{"compound": "ZrCu2Zn intermetallic", "space_group": "Fm-3m", "method": "MS1", "density of states within about 0.2 eV of the Fermi level [states/eV per atom]": 0.319, "mean Fermi velocity [10⁵ m/s]": 5.975}
{"compound": "YPt5Al2 intermetallic", "space_group": "I4/mmm", "system": "(100) face, thickness t = 10.2 Å", "method": "HISS", "density of states within about 0.2 eV of the Fermi level [states/eV per atom]": 0.303}
{"compound": "RuRh3Co2", "space_group": "P3m1", "method": "r²SCAN", "density of states within about 0.2 eV of the Fermi level [states/eV per atom]": 1.165, "spin polarisation near the Fermi level [%]": -12.74, "largest spin moment on one atom [μB]": 2.056}
{"compound": "BaCoO3 (barium cobaltite)", "space_group": "Cmcm", "system": "(100) face, thickness t = 5.7 Å", "method": "GGA-PBEsol", "density of states within about 0.2 eV of the Fermi level [states/eV per atom]": 0.818, "spin polarisation near the Fermi level [%]": -39.73, "largest spin moment on one atom [μB]": 1.415}
{"compound": "PdSeS", "space_group": "P3m1", "system": "free-standing 2D crystal, thickness of 2 layers", "method": "rev-vdW-DF2", "density of states within about 0.2 eV of the Fermi level [states/eV per atom]": 0.383}
{"compound": "NbMo2 intermetallic", "space_group": "I4/mmm", "system": "(001) face, thickness t = 4.8 Å", "method": "r2SCAN+SOC", "density of states within about 0.2 eV of the Fermi level [states/eV per atom]": 1.983}
{"compound": "GdGa2 intermetallic", "space_group": "P6/mmm", "system": "(11-20) face, thickness t = 6.3 Å", "method": "GGA-PBEsol", "density of states within about 0.2 eV of the Fermi level [states/eV per atom]": 0.942, "spin polarisation near the Fermi level [%]": -4.24, "largest spin moment on one atom [μB]": 7.082}
{"compound": "Mg2Ti4CN", "space_group": "P-3m1", "method": "HSE06", "density of states within about 0.2 eV of the Fermi level [states/eV per atom]": 0.433}
{"compound": "Co (cobalt)", "system": "(0001)-cut slab, approximately 10 Å thick, with Rh on the outermost Co sites", "method": "GGA-PBEsol", "remark": "doubtful", "density of states within about 0.2 eV of the Fermi level [states/eV per atom]": 1.333}
{"compound": "MgRuCoSi", "space_group": "F-43m", "system": "(110) surface, 12.3 Å film", "method": "r2SCAN+rVV10", "density of states within about 0.2 eV of the Fermi level [states/eV per atom]": 0.659}
{"compound": "ZrTe2 (zirconium ditelluride)", "space_group": "C2/m", "system": "(010) face, thickness t = 5.8 Å", "method": "optB88-vdW", "density of states within about 0.2 eV of the Fermi level [states/eV per atom]": 0.520}
{"compound": "Fe8Al2Si (iron aluminum silicide)", "space_group": "C2/m", "system": "(100) face, thickness t = 10.0 Å", "method": "GGA-PBEsol", "density of states within about 0.2 eV of the Fermi level [states/eV per atom]": 1.000, "spin polarisation near the Fermi level [%]": -25.75, "largest spin moment on one atom [μB]": 2.555}
{"compound": "MnCuGa intermetallic", "space_group": "P-62m", "system": "(10-10) face, thickness t = 8.1 Å", "method": "r²SCAN", "density of states within about 0.2 eV of the Fermi level [states/eV per atom]": 0.477, "spin polarisation near the Fermi level [%]": -30.71, "largest spin moment on one atom [μB]": 4.122}
{"compound": "Zr6N2O", "space_group": "Pnnm", "system": "(001) surface, 14.6 Å film", "method": "HSE06", "density of states within about 0.2 eV of the Fermi level [states/eV per atom]": 0.430}
{"compound": "Nb2MoGa2", "space_group": "P4/mbm", "system": "(101) surface, 6.2 Å film", "method": "r²SCAN", "density of states within about 0.2 eV of the Fermi level [states/eV per atom]": 0.598}
{"compound": "Hf2ZrTiN4", "space_group": "R-3m", "method": "optPBE-vdW", "density of states within about 0.2 eV of the Fermi level [states/eV per atom]": 0.347}
{"compound": "PdTl2 intermetallic", "space_group": "I4/mcm", "system": "(101) face, thickness t = 10.9 Å", "method": "r²SCAN", "remark": "doubtful", "density of states within about 0.2 eV of the Fermi level [states/eV per atom]": 0.488}
{"compound": "WC-type ZrSe(11-20) slab", "system": "thickness t = 5.3 Å", "method": "HSE06", "density of states within about 0.2 eV of the Fermi level [states/eV per atom]": 0.567}
{"compound": "Ti2TaSn intermetallic", "space_group": "P4/mmm", "method": "WC", "density of states within about 0.2 eV of the Fermi level [states/eV per atom]": 0.729, "mean Fermi velocity [10⁵ m/s]": 3.473}
{"compound": "AgZn2Ga intermetallic", "space_group": "R3m", "system": "(11-20) face, thickness t = 7.3 Å", "method": "r²SCAN", "density of states within about 0.2 eV of the Fermi level [states/eV per atom]": 0.304}
{"compound": "IrCu intermetallic", "space_group": "C2/m", "system": "(100) face, thickness t = 17.1 Å", "method": "MS-B86bl", "density of states within about 0.2 eV of the Fermi level [states/eV per atom]": 1.200}
{"compound": "ScRuPtSn", "space_group": "I-4m2", "system": "(100) surface, 8.6 Å film", "method": "HSE06", "density of states within about 0.2 eV of the Fermi level [states/eV per atom]": 0.318}
{"compound": "Sc3Ru2Cu intermetallic", "space_group": "P4/mmm", "method": "LDA", "density of states within about 0.2 eV of the Fermi level [states/eV per atom]": 0.601}
{"compound": "HfRhSi (hafnium rhodium silicide)", "space_group": "Pnma", "system": "(001) face, thickness t = 11.1 Å", "method": "LDA", "density of states within about 0.2 eV of the Fermi level [states/eV per atom]": 0.783}
{"compound": "Zr2Nb2CN3(11-20) slab", "space_group": "R3m", "system": "thickness t = 7.9 Å", "method": "TM", "density of states within about 0.2 eV of the Fermi level [states/eV per atom]": 0.429}
{"compound": "SrCa2Mg2Ga2 intermetallic", "space_group": "R-3m", "method": "BEEF-vdW", "density of states within about 0.2 eV of the Fermi level [states/eV per atom]": 0.474}
{"compound": "Fe2PtNi intermetallic", "space_group": "I-4m2", "system": "(100) face, thickness t = 5.5 Å", "method": "HSEsol", "density of states within about 0.2 eV of the Fermi level [states/eV per atom]": 0.230, "spin polarisation near the Fermi level [%]": 0.92, "largest spin moment on one atom [μB]": 3.427}
{"compound": "LaY4Au5 intermetallic", "system": "(110)-cut slab, approximately 10 Å thick, with Ni on the outermost Au sites", "method": "HSE06", "remark": "doubtful", "density of states within about 0.2 eV of the Fermi level [states/eV per atom]": 0.521}
{"compound": "ScTa4Fe5 intermetallic", "space_group": "P4/mmm", "system": "(110) face, thickness t = 4.3 Å", "method": "r²SCAN", "density of states within about 0.2 eV of the Fermi level [states/eV per atom]": 0.865, "spin polarisation near the Fermi level [%]": -25.66, "largest spin moment on one atom [μB]": 2.358}
{"compound": "Fe5C2", "space_group": "C2/c", "system": "(001) surface, 4.9 Å film", "method": "HSE06", "density of states within about 0.2 eV of the Fermi level [states/eV per atom]": 0.209, "spin polarisation near the Fermi level [%]": 1.42, "largest spin moment on one atom [μB]": 2.933}
{"compound": "WRu2Al intermetallic", "space_group": "Fm-3m", "method": "GGA-PBEsol", "density of states within about 0.2 eV of the Fermi level [states/eV per atom]": 1.148, "mean Fermi velocity [10⁵ m/s]": 2.444, "shear modulus (Hill average) [GPa]": 57.16, "Young's modulus (Hill average) [GPa]": 160.5, "elastic constant C11 [GPa]": 299.5, "elastic constant C12 [GPa]": 269.7}
{"compound": "Mo3CoNi2Si3 (molybdenum cobalt nickel silicide)", "space_group": "Imm2", "system": "(010) face, thickness t = 6.1 Å", "method": "r²SCAN", "density of states within about 0.2 eV of the Fermi level [states/eV per atom]": 0.638}